[HSE06 ΔSCF on r²SCAN+rVV10 geometries] hydroxylated bixbyite In2O3(111), with 3.4 bridging OH per nm², In atom (in C2H6InO; bonded to O and C, and to 2 O of the surface) of the adsorbed product of the step O-InMe2* + H2O2 → O-InMe(OMe)* + H2O (earlier: InMe3 binds at O-H and loses Me as CH4), coverage 0.56 per nm² (remark: not checked against measurements; the product may have lower forms): core-level In 3d5/2 binding-energy shift (relative to In bonded to 3 C in gaseous InMe3) = -1.24 eV